{"formula": "otherwise clean Si(001)-2×1, strained by −3.0% in its plane", "case": "reaction Cl* + H* → HCl(g) (recombinative desorption) at neighbouring atoms of two dimers in one row (Si-Cl and Si-H), 2.22 nm² cell", "xc": "RPBE//r2SCAN+rVV10", "remark": "not checked against measurements; a state with two lone dangling bonds may have a lower, spin-polarized form", "energy of reaction to the separated products [eV]": 1.83}